Calculated properties

Task: estimate the r2SCAN+rVV10 result for C2H12F6N6Ti (space group No. 12).
Answer: ΔHf -1.24 eV atom⁻¹

Q: What does GGA-PBEsol give for Ni2Fe2Co2Pd (space group No. 8) (R3m atomic arrangement with 0% mixed pairs)?
A: The volume is 11.4 Å³/atom.

Q: What does SG4 give for Sr4PSbICl (space group P1)?
A: The effective mass of electrons is 0.52 mₑ.

Q: What does GGA-PBEsol give for CuIn2PSe2 (space group No. 119)?
A: The minimum optical phonon frequency ω_min at the Γ point (imaginary modes negative) is 48.77 cm^-1.

Q: What does TM give for Pt6GaGe (space group No. 121)?
A: The calculated band gap Eg is 0.00 eV.

Q: What does GGA-PBEsol give for CePt2Zn3 (space group P6/mmm) (-2% biaxial strain in the (0001) plane) (remark: doubtful)?
A: The DOS near EF (about ±0.2 eV) is 1.278 states/eV per atom and the maximum site-projected spin moment is 0.253 Bohr magnetons.

Task: estimate the rev-vdW-DF2 result for VCu (space group Pm-3m).
Answer: volume 12.7 Å³/atom

Q: What does GGA-PBEsol give for NbAg3 (space group P4/nmm) (-1.5% uniaxial strain along [001])?
A: The volume is 16.7 Å³/atom.

Task: estimate the HSE result for InAl6Sb7 (space group No. 146).
Answer: volume 30.1 Å³/atom

Q: What does GGA-PBEsol give for plutonium monosilicide (PuSi) (space group No. 62)?
A: The ΔHf is -0.61 eV atom⁻¹.

Task: estimate the PBEsol+SOC result for MnPt6Ni (space group No. 123).
Answer: DOS near EF (about ±0.2 eV) 1.230 states/eV per atom, maximum site-projected spin moment 3.567 Bohr magnetons and largest orbital moment magnitude on any atom 0.036 Bohr magnetons

Q: What does r2SCAN+rVV10 give for MgCu2Cl6 (space group C2/m) (remark: doubtful: the gap is so narrow that the bands may be inverted)?
A: The harmonic mean of the directional hole effective masses is 1.802 mₑ.

Q: What does r²SCAN give for Sc2CuC2 (space group No. 12) (-2% strain applied along the [001] axis)?
A: The DOS near EF (about ±0.2 eV) is 0.337 states/eV per atom, the E_strained − E_unstrained is 1.619 meV per atom and the uniaxial stress (tension positive) is -1.717 GPa.

Q: What does r²SCAN give for Sc4FeAl3 (space group No. 123) (+2.4% equibiaxial strain in (001))?
A: The DOS near EF (about ±0.2 eV) is 0.327 states/eV per atom and the ⟨σ∥⟩ (tension positive) is 2.307 GPa.

Q: What does r²SCAN give for AlGaNb2O8 (space group No. 8) (+0.5% strain applied along the [001] axis)?
A: The a is 12.30 Å, the cell parameter along the b axis is 3.781 Å, the length of lattice vector c is 6.589 Å, the crystallographic density Dx is 4.676 g/cm3, the mean NN distance is 1.874 Å and the shortest O–X distance (X in the first shell) is 1.795 Å.

Q: What does GGA-PBEsol give for Cr2VNb2N5 (space group P1) (remark: doubtful)?
A: The a is 5.149 Å, the cell parameter along the b axis is 5.984 Å, the length of lattice vector c is 6.668 Å, the crystallographic density Dx is 7.298 g/cm3 and the mean NN distance is 2.016 Å.

Task: estimate the r²SCAN result for AlHf2NbO8 (space group No. 119) (-2.4% equibiaxial strain in (001)).
Answer: optical absorption threshold at 10 per micron 4.377 eV, power reflection coefficient at 589 nm 13.53 %, index of refraction n for 589 nm light 2.164, imaginary part of the refractive index at 589 nm 0.000, index of refraction n for 193 nm light 2.630 and imaginary part of the refractive index at 193 nm 0.727

Q: What does HLE17 give for an atomically thin sheet of GeBiSbTe4 (ε_biax = +3.6% in plane)?
A: The calculated minimum direct energy gap is 0.362 eV.

Q: What does r²SCAN give for HfTiAg10 (space group I4/mmm) (+0.5% uniaxial strain along [001])?
A: The DOS near EF (about ±0.4 eV) is 0.550 states/eV per atom, the E_strained − E_unstrained is 0.111 meV per atom and the uniaxial stress (tension positive) is 0.262 GPa.

Task: estimate the GGA-PBEsol result for In3GaBi4 (space group No. 166) (same cell size and shape as In3GaSb4).
Answer: DOS near EF (about ±0.2 eV) 0.562 states/eV per atom

Task: estimate the DFT-LDA result for GeSe (space group Pmma).
Answer: DOS near EF (about ±0.2 eV) 0.120 states/eV per atom

Q: What does MS0 give for LaPd2Al2 (space group P4/nmm) (remark: doubtful: it includes the strain energy of another functional's geometry)?
A: The ΔHf is -0.96 eV atom⁻¹.

Q: What does HSE03 give for CaAuBi (space group P4/nmm)?
A: The calculated band gap Eg is 0.00 eV.

Q: What does r²SCAN give for In5As3S3 (space group Pmm2)?
A: The a is 4.191 Å, the cell parameter along the b axis is 12.54 Å, the length of lattice vector c is 5.993 Å, the crystallographic density Dx is 4.720 g/cm3 and the mean NN distance is 2.517 Å.

Task: estimate the r²SCAN result for UH2O4 (space group Cmce) (+2% biaxial strain in the (100) plane).
Answer: effective mass of electrons 4.52 mₑ

Task: estimate the GW (G0W0 from HSE06) result for bcc sulphur hexafluoride (pressurized to 4 GPa).
Answer: calculated band gap Eg 13.36 eV

Q: What does GGA-PBEsol give for InGaAsSb (space group P3m1)?
A: The volume is 28.5 Å³/atom.

Task: estimate the DFT-LDA result for VPd5 (space group No. 65).
Answer: net magnetization 0.13 μ_B/atom

Task: estimate the optPBE-vdW result for K3AsP2 (space group No. 15) (-0.8% strain applied along the [100] axis).
Answer: E_strained − E_unstrained -0.027 meV per atom and uniaxial stress (tension positive) 0.099 GPa

Q: What does HSE give for ZrNiAgSi2 (space group No. 119)?
A: The bulk modulus is 157 GPa.

Task: estimate the r²SCAN result for BaLaPd2As2 (space group No. 164).
Answer: volume 24.3 Å³/atom

Q: What does r²SCAN give for CoAgCu2Al6 (space group No. 156)?
A: The volume is 14.9 Å³/atom.